Simulation summary

With r²SCAN, we obtain for AlB2-type ZrB2 (P6/mmm) a formation energy of -1.07 eV per atom. Measurements on it find a formation enthalpy of -78 kcal/mol (single crystal, 298.15 K).
Calculations on F3RbSn (#160) with r²SCAN+rVV10 yield a formation energy of -2.65 eV per atom.
Calculations on B6Li4O12Ti11 (#157) with r²SCAN yield a formation energy of -2.32 eV per atom.
Calculations on As2Ba2OZn2 (#12) with r²SCAN yield a formation energy of -1.41 eV per atom.
With r²SCAN, we obtain for ZnAl3 (Pm-3m) a formation energy of 0.04 eV per atom.
Calculations on BaF5IPb2 (#129) with r²SCAN yield a formation energy of -2.84 eV per atom.
Calculations on AgBrOPb (#129) with r²SCAN+rVV10 yield a formation energy of -0.78 eV per atom.
With r²SCAN, we obtain for barite-type strontium fluoroberyllate a formation energy of -3.91 eV per atom.
With r²SCAN+rVV10, we obtain for Na3LuI6 (C2) a formation energy of -1.49 eV per atom.
With r²SCAN, we obtain for AuLiSn (#62) a formation energy of -0.32 eV per atom.
Calculations on La2MgO4 (#64) with r²SCAN+rVV10 yield a formation energy of -3.51 eV per atom.
Calculations on OsAsP (Pmn21) with vdW-DF3-opt2 yield a formation energy of -0.37 eV per atom.